Computed values

| Compound | Symmetry | Case | Method | Remark | Isotropic component of the ⁹¹Zr hyperfine tensor [MHz] |
|---|---|---|---|---|---|
| monoclinic ordered Hf₀.₅Zr₀.₅O₂ | Pc, #7 | O-site N, polar orthorhombic phase, Hf and Zr in alternate (001) planes, charge +2, spin 1/2, on the O site with 2 Hf and 1 Zr at a mean 2.11 Å, about C1 symmetry, nucleus: Zr with 6 O at 2.05 to 2.23 Å and 1 N at 2.22 Å, 2.22 Å from the atom with the most spin | DD-PBE0 on HSE06 geometries | the isotropic part is numerically unsure by about 3 MHz; the isotropic part lacks core polarization | 6.13 |
| monoclinic O₂Zr | P2₁/c, #14 | Zr vacancy, charge -1, spin 1/2, about C1 symmetry, nucleus: Zr with 7 O at 2.06 to 2.28 Å, 5.8 Å from the atom with the most spin | r2SCAN on HSE06 geometries | the state is in doubt; the isotropic part is numerically unsure by about 3 MHz; the isotropic part lacks core polarization; in a test radical the isotropic part was over 25% off the all-electron value | -0.83 |